With r2SCAN meta-GGA, we obtain for tetragonal beryllium magnesium zinc sulfide (BeMgZn2S4) [P-42m] ((100) biaxial strain, ε = -1.5%) a unit-cell parameter c of 5.182 Å, a density of 3.256 g/cm³, an average nearest-neighbor distance of 2.221 Å, a minimum distance from S to its nearest neighbors of 2.142 Å, a first-shell S bond distance (max.) of 2.399 Å and a lattice strain perpendicular to the (100) planes of 1.639 %. Calculations on monoclinic ordered CdSnS1.5Se0.5 [Cm] with r2SCAN meta-GGA yield a lowest optical phonon frequency at Γ (imaginary shown as negative) of 30.31 cm-1. With MS-B86bl, we obtain for Mg2Pd3In [R-3m] a mean density of states in a window of roughly ±0.2 eV centred on EF of 0.344 states/eV per atom. With GGA-PBEsol, we obtain for monoclinic lutetium bismuth oxide (LuBiO4) [P2/c] a modulus of rigidity (Hill average) of 27.38 GPa, a VRH Young's modulus of 77.19 GPa, a Poisson's ratio νH in the Hill approximation of 0.410, a polycrystalline longitudinal sound velocity of 4.249 km/s and a speed of sound (shear waves, polycrystal) of 1.663 km/s. Calculations on monoclinic RbCdClBr2 [P21/m] with DFT-LDA yield an atomic volume of 29.6 Å³ per atom. Calculations on CsLiMgO2 [C2/m] with GGA-PBEsol yield a lowest optical phonon frequency at Γ (imaginary shown as negative) of 34.66 cm-1. With HSE03, we obtain for tetragonal Fe2B (P = 16 GPa) a net magnetic moment μ of 1.65 μ_B/atom. When Fe2B (Al2Cu type, I4/mcm) at ambient pressure is measured, the saturation moment per atom is 1.28 μB (bulk magnetic measurements). Calculations on trigonal ordered Cd0.5Mg0.5S0.25Se0.75 [P3m1] with TASK yield a hole effective mass mh* harmonically averaged over directions of 0.560 m_e. With MACE-MPA-0 (machine-learned potential), we obtain for NiAs-type NbS [P63/mmc] (+3% biaxial strain in the (10-10) plane, other dimensions held) (remark: without LO-TO splitting) a maximum zone-center phonon frequency (no LO-TO splitting) of 313 cm-1. With r2SCAN meta-GGA, we obtain for cubic intermetallic Ni2AuAg [Fm-3m] (using the Ni2AuSn cell parameters) (remark: without LO-TO splitting) a maximum zone-center phonon frequency (no LO-TO splitting) of 191 cm-1. Calculations on In2AlGaN3As [Pm] with GGA-PBEsol yield a formation enthalpy of -0.21 eV per atom. Calculations on orthorhombic intermetallic IrCu2Al4 [Cmmm] with GGA-PBEsol yield a formation enthalpy of -0.48 eV per atom.